Formula; Case; Method; Remark; Result
TiN(111), with a full layer of O in the places of the next N, and H on one O in three; "C atom (in C11H24HfN3, which has no bond to the surface; bonded to 3 H and N; one of 6 alike) of reacted HfCp(NMe2)3 (turned into C11H24HfN3 (with H from the slab, with no bond to the surface)), coverage 0.62 per nm²"; r2SCAN ΔSCF on r2SCAN+rVV10 geometries; "not checked against measurements; an idealized termination; other products may be lower"; initial-state part of the C 1s shift (relative to C bonded to 3 H and N in gaseous HfCp(NMe2)3, after adding the adsorbate-free surface's work function) 1.41 eV
HfO₂(001) (monoclinic, clean surface); "C atom (in CHO2; bonded to H and 2 O) of reacted HCOOH (split into CHO2 (on Hf) and H (on O)), coverage 0.95 per nm²"; r2SCAN ΔSCF on r2SCAN+rVV10 geometries; "not checked against measurements; the surface is metastable, as it has a lower form; other products may be lower"; initial-state part of the C 1s shift (relative to C bonded to H and 2 O in gaseous HCOOH) 1.42 eV